At the r2SCAN+rVV10 on rescaled rev-vdW-DF2 geometries level, the Rh_W defect 3.1 Å beneath the Si-terminated surface of tetragonal WSi2(112) (remark: the same calculation in rev-vdW-DF2 missed its lab check on pure metals) shows a substitution energy (Rh taken from solid Rh, W returned to solid W) of -0.20 eV and a segregation energy (from the like site 5.1 Å deep, negative if this site is favored) of -0.34 eV.
At the r2SCAN molecular dynamics level, one impact of a neutral 25 eV Kr atom on fluorinated monoclinic HfO2(-111), with 18.3 F per nm² (incident along the normal, on a line that passes 1.14 Å from F 1.0 Å above the top and 1.30 Å from Hf 0.5 Å below the top, slab at 0 K) (remark: the total energy wasn't well conserved; one trajectory, not a mean) shows a greatest recoil energy of any of the slab's O atoms of 0.85 eV, a greatest recoil energy of any of the slab's Hf atoms of 2.75 eV and a greatest recoil energy of any of the slab's F atoms of 3.73 eV.